Simulation summary

PBE-D3 predicts that Zn2(acetylenedicarboxylate)(fumarate)(dabco) has a binding of CF4 of 20.2 kJ/mol, a binding of NF3 of 17.5 kJ/mol, a largest sphere that fits of 6.76 Å and a largest sphere that passes of 5.7 Å.